Simulation summary

Compound & Symmetry & experiment & Method & Remark & Calculated E_g [eV] \\
\hline
Na2BaO2 & No. 164 & - & HSE06 hybrid DFT & - & 4.23 \\
β-Si3N4 & - & Si3N4 (amorphous): band gap = 5.0 eV (stoichiometric) & r2SCAN meta-GGA & - & 4.99 \\
NdWN3 & No. 161 & - & MS2 & 4f levels left out & 1.44 \\
EuMg11Si12O36 & No. 25 & - & r2SCAN meta-GGA & - & 0.54 \\
LiSr2Zn2GaN4 & No. 4 & - & HSE06 hybrid DFT & - & 2.07 \\
pyrite-type CdS2 & Pa-3 & - & r2SCAN meta-GGA & - & 1.59 \\
LaOSe & Cmce & - & HSE06 hybrid DFT & - & 1.39 \\
KBaPtBi & No. 40 & - & HSEsol & - & 0.80 \\
Sn3GeSe4 & No. 6 & - & r2SCAN+rVV10 & - & 0.77 \\
Rb16K16NaO8Cl15 & No. 3 & - & HSE06 hybrid DFT & - & 1.58 \\
Ag7Ga8RuTe4S12 & No. 1 & - & HSE06 hybrid DFT & - & 1.30 \\
wurtzite MgTe & - & band gap = 3.49 eV (β, wurtzite, direct) & HSE06 hybrid DFT & - & 3.32 \\
La7Al4Ge6 & No. 65 & - & r2SCAN meta-GGA & - & 0.00 \\
Li11Mg2Ga5Al6O24 & C2/m & - & G0W0 with spin-orbit coupling & - & 8.07 \\
MoRe7Al4 & No. 10 & - & r2SCAN meta-GGA & - & 0.00 \\
ScNi3Cu2 & Cmmm & - & r2SCAN meta-GGA & - & 0.00 \\